Compound & System & Functional & Remark & Result \\
\hline
elementary step MoO$_{2}$F$_{2}$* → MoO$_{2}$F* + F* on B-covered Mo(110) with 23.2 preadsorbed B atoms per nm² & 1.12 nm² of surface per periodic cell & rev-vdW-DF2 & this method missed its lab check on clean surfaces' barriers & activation barrier relative to the adsorbed reactant 0.25 eV; E$_{TS}$ relative to the gas-phase reactant -0.13 eV \\
SiHOC(CH$_{3}$)(CHC(CH$_{3}$)(O))(a) → SiOC(CH$_{3}$)(CHC(CH$_{3}$)(O))(a) + H(a) on ruthenium(10$\bar{1}$5) & - & r2SCAN+rVV10//rev-vdW-DF2 & the same calculation in rev-vdW-DF2 missed its lab check; a bond is so stretched that an adsorbate may be little more than its pieces & activation barrier relative to the adsorbed reactant 0.17 eV \\